First-principles data

Crystal	Symmetry	Case	Theory	Remark	Net magnetic moment [μB per atom]
Sc3Hf3MnTeSe	P-6, no. 174	magnetic ordering: ferromagnetic	DFT (PBEsol)	-	0.10
manganese silver tin telluride (Mn2AgSnTe4)	I-42m, no. 121	in the unit cell of Mn2AgSnSe4	r2SCAN meta-GGA	doubtful	0.00
cobalt rhodium selenide (CoRh2Se4)	C2/m, no. 12	-	HSE06 hybrid DFT	-	0.43
α-O	C2/m, no. 12	C2/c starting geometry	BEEF-vdW	-	1.00
K2RuCl6	P-3m1	-	PBEsol+SOC	-	0.22
iron iridium arsenide (FeIrAs)	P-62m, no. 189	-	DFT-LDA	-	0.72
intermetallic SrMnIn3	Pm-3m, no. 221	uniaxial [001] strain of +2%	HSE06 hybrid DFT	-	0.00
MnFeSe2	P-4m2	+3% uniaxial strain along [001], other dimensions held	TM	-	0.92
Gd2SbO2	I4/mmm, no. 139	in the unit cell of Sc2SbO2	r2SCAN meta-GGA	-	2.79
Mg2HfZrCo2Ga2	P-4m2, no. 115	in the unit cell of Mg2HfZrRh2Ga2	optB88-vdW	-	0.19
beryllium iron silicide (BeFe2Si)	Fm-3m, no. 225	in the unit cell of CoFe2Si	PBEsol+SOC	-	0.30
iron zinc gallium nitride (Fe4ZnGaN2)	P-6m2, no. 187	-	MS0	-	0.94
VMo2TaSe8	P3m1	+1.5% uniaxial strain along [11-20]	HSEsol	-	0.13
intermetallic MoPt3	Pm-3m, no. 221	-0.75% biaxial strain parallel to (001)	DFT (PBEsol)	-	0.40
intermetallic Mo4CrMn3	P4/mmm, no. 123	+2% biaxial strain parallel to (001)	r2SCAN meta-GGA	doubtful	0.59
intermetallic VAu2	Cmcm, no. 63	under biaxial strain of +3.6% in the (010) plane, other dimensions fixed	HSE06 hybrid DFT	-	0.00